Calculated properties

rev-vdW-DF2//r²SCAN+rVV10 run on bare Mo(110), reaction [C4H9S]* + GaMe3 → Me* + [C4H9S]GaMe2 (GaMe3 = trimethylgallium) at a full inhibitor layer of butanethiol (bound by BuSH → C4H9S* + ½ H2; 5.9 per nm²), less one molecule per cell,, 1.54 nm² cell (remark: not checked against measurements) finished: energy of the separated products relative to the separated reactants = 1.12 eV